pristine molybdenum (110) substrate, Mg atom (bonded to 4 C, and to 3 Mo of the surface) of intact adsorbed MgCp2, coverage = 0.89/nm2; r2SCAN+rVV10 (remark: partly dissociated, with a bond stretched by over 18%); minimum Mg–C bond length: 2.22 Å; max. Mg-C bond distance: 2.52 Å; shortest Mg–Mo bond length to the surface: 2.67 Å; longest Mg–Mo(surf) bond length: 2.97 Å; height h above the top non-H atom of the adsorbate-free slab: 2.3 Å